Simulation summary

* Pt (space group Fm-3m), S trapped at a vacancy, S next to 8 Pt: r²SCAN (remark: run without spin, though r2SCAN would give the crystal moments) shortest S-Pt distance 2.34 Å, distance of S from the nearest ideal Pt site (a vacated one) 0.77 Å